Simulation summary

F_O in a-InGaZnO₄, average over sites
functional: r²SCAN
remark: a learned potential made the glass; not checked against measurements; a lower hop is often missed; one hop doesn't show how mobile it is; the sites that gave a value needn't be typical
lowest single-hop barrier (charge +1, F moves to another place): 1.79 eV

a-Ga-Zn-O (cation ratio Ga:Zn = 1:5), O atom (bonded to 1 Ga and 3 Zn; 3.45 Å from the defect) at an O vacancy holding two H (charge 0; as two H on metals; the missing O was bonded to 4 Zn; nearest metals Zn at 2.0 Å, Zn at 2.1 Å, Zn at 2.4 Å, Zn at 2.8 Å and Zn at 2.9 Å)
functional: HSE06 on r²SCAN geometries
remark: such values missed their lab check; a learned potential made the glass; includes a lasting rearrangement of the glass
quadrupole coupling C_Q of ¹⁷O: -3.40 MHz